Computed values

- chalcopyrite CdSiP2, carriers: holes: a model fitted to full electron-phonon transport (PBEsol, on bands fitted to HSE06's, with spin-orbit coupling) p-type PF_max (averaged over directions, model fitted to full electron-phonon matrix elements) 11 μW/(cm K²)
- SnGe2Si (space group I-42d): strained cells' levels (r2SCAN, without spin-orbit coupling) hole deformation potential 2.4 eV